First-principles data

[DFT (r2SCAN)] W on Ga's site with added H near the interface of amorphous Al2O3 on β-Ga2O3(-201), 7.0 Å into the β-Ga2O3 from interface 1 (remark: one site in one model; the passivant doesn't stay bonded at the defect; its depth differs with its charge; not checked against measurements): binding energy (positive if bound) relative to interstitial H 4.3 Å into the β-Ga2O3 (Fermi level at the VBM of β-Ga2O3) = -1.02 eV, binding energy (positive if bound) relative to interstitial H 4.3 Å into the β-Ga2O3 (Fermi level at the CBM of β-Ga2O3) = -0.15 eV